Simulation summary

Q: What does r²SCAN+U give for AgCoPdO4 (space group No. 74)?
A: The average Bader volume of Ag is 17.8 Å³, the average Bader volume of Co is 7.5 Å³, the average Bader volume of Pd is 11.9 Å³ and the average Bader volume of O is 10.4 Å³.

Task: estimate the r²SCAN+rVV10 result for Rb2LiRhBr6 (space group P-3m1).
Answer: average Bader volume of Rb 29.0 Å³, average Bader volume of Li 3.6 Å³, average Bader volume of Rh 14.5 Å³ and average Bader volume of Br 35.3 Å³